Calculated properties

Crystal & Symmetry & Case & Theory & Result & measured \\
\hline
siderite (FeCO$_{3}$) & R$\bar{3}$c & - & LDA & near-Fermi-level density of states (DOS, window half-width ≈ 0.2 eV) 1.020 states/eV per atom; spin polarization P close to the Fermi level -100 %; largest single-site spin moment (m$_{max}$) 3.555 Bohr magnetons & ordered moment = 5 μB (calcite type, for Fe, neutron diffraction) \\
PtPdSi$_{2}$ & Pmn2$_{1}$ & -3% biaxial strain in (001), no Poisson relaxation & PBE & near-Fermi-level density of states (DOS, window half-width ≈ 0.2 eV) 0.273 states/eV per atom; strain-induced change in total energy 33.26 meV per atom; avg. in-plane stress (+ = tension) -12.59 GPa & - \\
Ba2FeTaO6 & P4/mmm & on the lattice of Ba2ScTaO6 & PBEsol & near-Fermi-level density of states (DOS, window half-width ≈ 0.2 eV) 0.244 states/eV per atom; spin polarization P close to the Fermi level -50.44 %; largest single-site spin moment (m$_{max}$) 3.560 Bohr magnetons & - \\
Co$_{3}$Al$_{5}$ & Pm & (001) in-plane biaxial strain of -2% & PBEsol & near-Fermi-level density of states (DOS, window half-width ≈ 0.2 eV) 0.591 states/eV per atom; avg. in-plane stress (+ = tension) -6.725 GPa & - \\
PbSi$_{2}$CGe$_{2}$ & P3m1 & - & revTPSS & near-Fermi-level density of states (DOS, window half-width ≈ 0.2 eV) 0.283 states/eV per atom & - \\
MnPdCoCu5 & Pmm2 & - & PW91 & near-Fermi-level density of states (DOS, window half-width ≈ 0.2 eV) 0.622 states/eV per atom; spin polarization P close to the Fermi level -48.43 %; largest single-site spin moment (m$_{max}$) 3.596 Bohr magnetons & - \\
Co$_{4}$MgGe & P$\bar{6}$m2 & - & WC & near-Fermi-level density of states (DOS, window half-width ≈ 0.2 eV) 1.703 states/eV per atom; spin polarization P close to the Fermi level -59.89 %; largest single-site spin moment (m$_{max}$) 1.377 Bohr magnetons & - \\
hexagonal close-packed Li & - & - & PBEsol & near-Fermi-level density of states (DOS, window half-width ≈ 0.2 eV) 0.492 states/eV per atom; Fermi-surface average of v$_{F}$ 7.659 10⁵ m/s & - \\